## GdPdAl (P-62m), (10-10) surface plane, 6.2 Å thick film
PBEsol results
remark: doubtful
N(E) within ~0.2 eV of E_F: 1.071 states/eV per atom

## In3Ga3PAs5 (Cm), aluminum substituting for gallium (site 2 of 3), substitution level 1/9
SCAN0 results
calculated largest eigenvalue gap in the neighborhood of the Fermi level: 1.834 eV
calculated ε(lowest unoccupied) − ε(highest occupied): 1.834 eV

## ScHfMn4 (F-43m), vanadium substituting for manganese, substitution level 1/16
PET-OMat-S (machine-learned potential) results
substitution energy: 0.07 eV

## BaCaZn2Ga2 (P-3m1), neutral missing zinc atom, 24 atoms/cell
PBEsol results
N(E) within ~0.4 eV of E_F: 0.570 states/eV per atom

## NiWP2 (P63/mmc), (10-10) surface plane, 8.6 Å thick film
r2SCAN results
N(E) within ~0.2 eV of E_F: 0.546 states/eV per atom

## Ti3AuH3 (Pm-3n)
WC results
N(E) within ~0.4 eV of E_F: 0.564 states/eV per atom

## Pt6Ni5P (Immm), (010) surface plane, 10.4 Å thick film
HSE06 results
vacuum work function: 5.14 eV

## BaTaSe3 (P63/mmc)
PBEsol results
N(E) within ~0.4 eV of E_F: 0.349 states/eV per atom